Simulation summary

When Au₅InSb [P4/mmm] is calculated with DFT-r2SCAN, the avg. Bader charge (Au) is -0.31 e, the avg. Bader charge (In) is 0.93 e and the avg. Bader charge (Sb) is 0.61 e.